Computed values

According to DFT (r2SCAN), an O atom (bonded to 4 In at 2.08 to 2.44 Å) in amorphous indium-zinc oxide (1:1 In:Zn) (quenched structure 7, no defects) (remark: such values missed their lab check; a learned potential made the glass) has a ¹⁷O QCC (C_Q) of -2.12 MHz and an asymmetry parameter of the nuclear quadrupole interaction of 0.62.

At the DFT (r2SCAN) level, crystalline GaP (F-43m) containing 6.25 C_Ga impurities per hundred Ga sites (1.5×10²¹ cm⁻³) (neutral dopants in a periodic supercell, undoped r2SCAN lattice parameters, without SOC) (remark: not checked against measurements; the conduction band edge is ill-defined) shows an E(lowest split CBM level, doped) − E_CBM(undoped) of -0.472 eV, a lowest-sublevel spectral weight of the split conduction band minimum (CBM) of 20 %, a conduction band edge shift ΔE_c on doping (second-lowest split level) of -0.057 eV, a fraction of conduction-band-edge spectral weight in the second lowest of the split levels of 60 %, a change in energy on doping of the third-lowest component of the split conduction band edge of 0.246 eV and a share of spectral weight in the third-lowest sublevel of the split CBM of 8 %.

According to optB88-vdW//rev-vdW-DF2, the reaction Co(acac)2* → Co(CH3C(O)CHC(CH2)O)(acac)* + H* on Co/Si-terminated CoSi(100) precovered with 5.1 CH3 per nm² (1.56 nm² cell, acac: acetylacetonate) (remark: the same calculation in rev-vdW-DF2 missed its lab check on clean surfaces' barriers; any barrier to entering the layer is left out) has an apparent activation barrier, referenced to the gas-phase reactant of -0.12 eV.

According to r²SCAN+rVV10//rev-vdW-DF2, solid Ni(C9H21Si2)2 (C9H21Si2 has SMILES C[Si](C)(C)C=C[CH-][Si](C)(C)C) (molecular crystal, space group P21/c, 4 formula units per primitive cell, an ordered model of a disordered crystal) (remark: the same calculation in rev-vdW-DF2 missed its lab check on differences between like compounds) has a magnitude of the static lattice energy (vibrations neglected) of 125.0 kJ/mol and an approximate solid-to-gas enthalpy change at 298 K (static energy change − 2RT) of 120.1 kJ/mol.